Compound	Space group	Case	Functional	Remark	Result
Ca$_{5}$Mg	P$\bar{6}$m2	-	HSE03	-	electronic DOS in a window of about ±0.4 eV centered on the Fermi energy 0.988 states/eV per atom
Nb$_{3}$WSe$_{8}$	-	neutral Se vacancy (VSe) (site 3 of 4) in a sheet, 36-atom supercell, elemental reference states	HSE	doubtful: it includes the strain energy of another functional's geometry	ΔE$_{f}$ 1.93 eV